DFT (PBEsol) gives CsYCdI6 (P312) (remark: without LO-TO splitting) a maximum zone-center phonon frequency (no LO-TO splitting) of 173 cm^-1.
DFT (PBEsol) gives monoclinic Mg<sub>3</sub>CdS<sub>2</sub>Te<sub>2</sub> (Pm, monoclinic) (remark: without LO-TO splitting) a maximum zone-center phonon frequency (no LO-TO splitting) of 345 cm^-1.
PET-MAD-S 1.6+D3(BJ) (machine-learned potential) predicts that rhombohedral Na<sub>4</sub>RaP<sub>2</sub> (sodium radium phosphide) (R-3m, rhombohedral) (remark: without LO-TO splitting) has a maximum zone-center phonon frequency (no LO-TO splitting) of 257 cm^-1.
DFT (r2SCAN) gives Sn3Se4 (Pbam) (on the lattice of Pb3Se4) (remark: doubtful: it relaxed to a cell whose proportions differ from the given one's by over 8%; without LO-TO splitting) a maximum zone-center phonon frequency (no LO-TO splitting) of 204 cm^-1.